Calculated properties

We ran scalar-relativistic MP2 on the sodium–molybdenum neutral-atom pair in isolation (head-on impact, CM-frame energies, lowest electronic state obtained) (remark: not checked against measurements; less sure, as one determinant describes the pair poorly) and found that its minimum interatomic separation R_min in a collision at 1 eV is 2.161 Å and its minimum interatomic separation R_min in a collision at 3 eV is 1.901 Å.
When the tantalum–osmium neutral-atom pair in isolation (head-on impact, CM-frame energies, lowest electronic state obtained) is calculated with scalar-relativistic Hartree-Fock (remark: not checked against measurements; lacks spin-orbit coupling, which matters here), the minimum interatomic separation R_min in a collision at 1 eV is 1.985 Å, the minimum interatomic separation R_min in a collision at 3 eV is 1.839 Å, the minimum interatomic separation R_min in a collision at 10 eV is 1.631 Å, the minimum interatomic separation R_min in a collision at 30 eV is 1.430 Å and the minimum interatomic separation R_min in a collision at 100 eV is 1.197 Å.
When the argon–chromium neutral-atom pair in isolation (head-on impact, CM-frame energies, lowest electronic state obtained) is calculated with scalar-relativistic CCSD(T) (remark: not checked against measurements), the minimum interatomic separation R_min in a collision at 3000 eV is 0.3178 Å.
When an isolated pair of neutral Si and Fe atoms (lowest electronic state found, head-on collision, by centre-of-mass energy) is calculated with scalar-relativistic PBE0 (remark: not checked against measurements), the minimum interatomic separation R_min in a collision at 1000 eV is 0.4497 Å and the minimum interatomic separation R_min in a collision at 3000 eV is 0.2973 Å.
We ran scalar-relativistic ωB97M-V on the argon–manganese neutral-atom pair in isolation (head-on impact, CM-frame energies, lowest electronic state obtained) (remark: not checked against measurements) and found that its minimum interatomic separation R_min in a collision at 1000 eV is 0.4806 Å and its minimum interatomic separation R_min in a collision at 3000 eV is 0.3212 Å.
We ran scalar-relativistic MP2 on the vanadium–germanium neutral-atom pair in isolation (head-on impact, CM-frame energies, lowest electronic state obtained) (remark: not checked against measurements) and found that its minimum interatomic separation R_min in a collision at 3000 eV is 0.374 Å.
We ran scalar-relativistic LDA on the palladium–barium neutral-atom pair in isolation (head-on impact, CM-frame energies, lowest electronic state obtained) (remark: not checked against measurements) and found that its minimum interatomic separation R_min in a collision at 1 eV is 1.830 Å, its minimum interatomic separation R_min in a collision at 3 eV is 1.768 Å, its minimum interatomic separation R_min in a collision at 10 eV is 1.634 Å, its minimum interatomic separation R_min in a collision at 30 eV is 1.447 Å, its minimum interatomic separation R_min in a collision at 100 eV is 1.203 Å and its minimum interatomic separation R_min in a collision at 300 eV is 0.975 Å.
When the scandium–rhenium neutral-atom pair in isolation (head-on impact, CM-frame energies, lowest electronic state obtained) is calculated with scalar-relativistic CCSD(T) (remark: not checked against measurements; lacks spin-orbit coupling, which matters here; less sure, as one determinant describes the pair poorly), the minimum interatomic separation R_min in a collision at 1 eV is 1.740 Å and the minimum interatomic separation R_min in a collision at 3 eV is 1.642 Å.
When the arsenic–ruthenium neutral-atom pair in isolation (head-on impact, CM-frame energies, lowest electronic state obtained) is calculated with scalar-relativistic MP2 (remark: not checked against measurements), the minimum interatomic separation R_min in a collision at 1 eV is 1.688 Å, the minimum interatomic separation R_min in a collision at 3 eV is 1.637 Å, the minimum interatomic separation R_min in a collision at 30 eV is 1.335 Å, the minimum interatomic separation R_min in a collision at 100 eV is 1.100 Å, the minimum interatomic separation R_min in a collision at 300 eV is 0.865 Å and the minimum interatomic separation R_min in a collision at 1000 eV is 0.625 Å.
When an isolated pair of neutral H and Rh atoms (lowest electronic state found, head-on collision, by centre-of-mass energy) is calculated with scalar-relativistic MP2 (remark: not checked against measurements), the minimum interatomic separation R_min in a collision at 1 eV is 1.064 Å, the minimum interatomic separation R_min in a collision at 3 eV is 1.001 Å, the minimum interatomic separation R_min in a collision at 10 eV is 0.870 Å, the minimum interatomic separation R_min in a collision at 30 eV is 0.703 Å, the minimum interatomic separation R_min in a collision at 100 eV is 0.509 Å and the minimum interatomic separation R_min in a collision at 300 eV is 0.3432 Å.
When the sulfur–silver neutral-atom pair in isolation (head-on impact, CM-frame energies, lowest electronic state obtained) is calculated with scalar-relativistic LDA (remark: not checked against measurements), the minimum interatomic separation R_min in a collision at 1000 eV is 0.555 Å and the minimum interatomic separation R_min in a collision at 3000 eV is 0.379 Å.
When the iron–barium neutral-atom pair in isolation (head-on impact, CM-frame energies, lowest electronic state obtained) is calculated with scalar-relativistic Hartree-Fock (remark: not checked against measurements), the minimum interatomic separation R_min in a collision at 10 eV is 1.787 Å, the minimum interatomic separation R_min in a collision at 30 eV is 1.410 Å, the minimum interatomic separation R_min in a collision at 100 eV is 1.102 Å, the minimum interatomic separation R_min in a collision at 300 eV is 0.866 Å, the minimum interatomic separation R_min in a collision at 1000 eV is 0.626 Å and the minimum interatomic separation R_min in a collision at 3000 eV is 0.4495 Å.